Calculations on BaAu5 intermetallic (P6/mmm) with r2SCAN meta-GGA yield a resistivity at 300 K of 27.8 μΩ cm.
With DFT (PBE), we obtain for AcAu2 (P6/mmm) a formation energy of -0.85 eV/atom.
Calculations on RuPtBe2 intermetallic (Fm-3m) with r2SCAN meta-GGA yield a magnetic moment of 0.00 μB/atom.
Calculations on Zr5Os (C2/m) with r2SCAN meta-GGA yield a formation energy of -0.17 eV/atom.
With r2SCAN meta-GGA, we obtain for TmTl9 (P4/mmm) (remark: 4f levels left out) a theoretical band gap of 0.00 eV.
With linear response in r2SCAN, we obtain for ErB2C2 (P4/mbm) an electron-phonon coupling λ of 0.52.
With HSE06 hybrid DFT, we obtain for Hf2O(PO4)2 (Cmce) a volume of 13.1 Å³/atom.
With a learned potential, quasi-harmonic to first order, on a structure that the potential relaxed and DFT didn't, we obtain for Tb2Rh2In intermetallic (Immm) a mean linear thermal expansion at 300 K by a learned potential of 10.4 10⁻⁶/K, a mean linear thermal expansion from 300 to 1000 K by a learned potential of 10.6 10⁻⁶/K, a mean Grüneisen parameter at 300 K by a learned potential of 1.78, a thermal pressure coefficient at 300 K by a learned potential of 3.42 MPa/K, a thermal expansion along a at 300 K by a learned potential of 4.9 10⁻⁶/K and a thermal expansion along b at 300 K by a learned potential of 9.6 10⁻⁶/K.
With r2SCAN meta-GGA, we obtain for Na2PdSe2 (sodium palladium selenide) (Cmc2_1) a volume of 22.5 Å³/atom.
With PBEsol, harmonic, we obtain for Mg2CdZn3 intermetallic (P6_3/mmc) a lowest optical phonon at Γ (negative if imaginary) by PBEsol of 61 cm⁻¹, a highest phonon at Γ without the LO shift by PBEsol of 252 cm⁻¹, a lowest phonon among the waves that double the cell (negative if imaginary) by PBEsol of 31 cm⁻¹, a most imaginary phonon (negative, or 0 if there is none) by PBEsol of 0 cm⁻¹, a top of the phonon spectrum by PBEsol of 252 cm⁻¹ and a mean phonon frequency by PBEsol of 139 cm⁻¹.
Calculations on RbBeSb (P63/mmc) with r2SCAN meta-GGA yield a volume of 29.8 Å³/atom.
With HSE06 hybrid DFT, we obtain for Sr2YVO6 (strontium yttrium vanadium oxide) (P2_1/c) a theoretical band gap of 3.08 eV.
Calculations on NaBa3SiSb (Pmn2_1) with r2SCAN+rVV10 yield a magnetic moment of 0.00 μB/atom.
With r2SCAN meta-GGA, we obtain for NaSbTe2 (R-3m) a static dielectric constant of 75.3.
Calculations on Cs2BaHgSb2 (cesium barium mercury antimonide) (Pmc2_1) (temperature: 200) with Boltzmann equation in PET-OMAD, on a structure that the potential relaxed and DFT didn't yield a mean lattice thermal conductivity at 200 K by the Boltzmann equation in a learned potential of 0.56 W/(m K), a lattice thermal conductivity in its best direction at 200 K by the Boltzmann equation in a learned potential of 0.79 W/(m K), a lattice thermal conductivity in its worst direction at 200 K by the Boltzmann equation in a learned potential of 0.41 W/(m K), a ratio of the best direction's lattice thermal conductivity to the worst's at 200 K by the Boltzmann equation in a learned potential of 1.94, a mean lattice thermal conductivity with one isotope of each element at 200 K by the Boltzmann equation in a learned potential of 0.56 W/(m K) and a mean width of the phonons, as a share of their frequency, at 200 K by the Boltzmann equation in a learned potential of 2.9 %.
Calculations on NaAgBr2 (sodium silver bromide) (P4/mmm) with r2SCAN meta-GGA yield a magnetic moment of 0.00 μB/atom.
With PBEsol, from the optical spectrum, we obtain for Mg2Ru2Ge (magnesium ruthenium germanide) (P4/mbm) (wavelength: 633, thickness: 10) a plasma energy of the free electrons of 3.21 eV.
With r2SCAN meta-GGA, we obtain for NaLi3SiO4 (I4/m) (remark: without LO-TO splitting) a highest zone-center phonon of 970 cm-1.
With r2SCAN meta-GGA, we obtain for BiSbS2I2 (Pmn21) an electronic permittivity of 8.87.
With r2SCAN meta-GGA, we obtain for MoAlSi (molybdenum aluminum silicide) (P4/nmm) a density of 5.84 g/cm³, an energy above competing phases of 90 meV/atom, a cohesive energy of 4.96 eV/atom and a states at Fermi level of 0.66 per eV per atom.
With r2SCAN+rVV10, we obtain for KHf3Bi5 intermetallic (R3m) a volume of 33.9 Å³/atom.
Calculations on SrTa4O11 (strontium tantalum oxide) (P6_322) (start: r²SCAN) with GW (G₀W₀@r2SCAN) yield a theoretical band gap of 5.42 eV.
With the learned potential PET-MAD, at its own relaxed structure and not DFT's, we obtain for Lu2C2Te (C2/m) a volume in a learned potential, at its own relaxed structure of 18.22 Å³ per atom, a formation energy in a learned potential, at its own relaxed structures of -0.845 eV per atom and an energy above rivals in a learned potential, at its own relaxed structures of 40 meV per atom.
With r2SCAN+rVV10, we obtain for NaTlO (P21/m) a magnetic moment of 0.00 μB/atom.